Simulation summary

DFT (r2SCAN) run on amorphous In-Ga mixed oxide with a molar In-to-Ga ratio of 1:2, Ga atom (bonded to 4 O; 3.02 Å from the defect) at an O vacancy (charge 0; the missing O was bonded to 3 Ga; nearest metals Ga at 1.5 Å, Ga at 1.5 Å, Ga at 2.4 Å, Ga at 3.0 Å and Ga at 3.0 Å) (remark: such values missed their lab check; a learned potential made the glass) finished: nuclear quadrupole coupling constant C_Q of ⁷¹Ga = 21.6 MHz, asymmetry parameter η of the electric field gradient tensor = 0.53
HSE06 on r²SCAN geometries run on amorphous Ga-Zn mixed oxide with a molar Ga-to-Zn ratio of 2:1, Ga atom (bonded to 4 O and 1 H; to 4 O without the defect; 2.04 Å from the defect) at interstitial H (charge -1; as H on metal; nearest metals Ga at 1.6 Å, Ga at 2.0 Å, Ga at 2.5 Å, Ga at 3.1 Å and Zn at 3.4 Å) (remark: such values missed their lab check; a learned potential made the glass; usually not the lowest form at this charge) finished: nuclear quadrupole coupling constant C_Q of ⁷¹Ga = -17.0 MHz